Simulation summary

With r²SCAN+rVV10, we obtain for Al9NbTi2 [Fmmm, No. 69] a density of electronic states g(E) within roughly 0.4 eV on either side of the Fermi level of 0.334 states/eV per atom.